DFT results

SevenNet-0 (machine-learned potential) predicts that wurtzite CdSe (remark: doubtful: it includes the strain energy of another functional's geometry) has an energy relative to the rocksalt structure of -152.8 meV/atom.